Computed values

## Ru(0001) (clean surface), reaction RuO4 → RuO3* + O* at a full inhibitor layer of iodoethane (bound by EtI → C2H4* + I* + ½ H2; 2.5 per nm²), less one molecule per cell,, 1.57 nm² periodic slab model
r²SCAN+rVV10 results
reacting Ru-O distance at the transition state (shorter of two): 2.05 Å
reacting Ru-O distance at the transition state (longer of two): 2.50 Å

## OH-terminated amorphous SiO2 (4.1 OH nm⁻²), reaction Ru(tmm)(CO)3 → Ru(tmm)(CO)2* + CO (Ru(tmm)(CO)3 = tricarbonyl(trimethylenemethane)ruthenium) at a full inhibitor layer of butanoic acid (bound by nPrCOOH + OH* → C4H7O2* + H2O; 3.4 per nm²), less one molecule per cell,, 1.45 nm² periodic slab model
r²SCAN+rVV10 results
remark: an unconfirmed saddle; one patch of a glass that a learned potential made; the slab has a lower form
reacting Ru-O distance at the transition state: 2.83 Å
reacting Ru-C distance at the transition state: 2.90 Å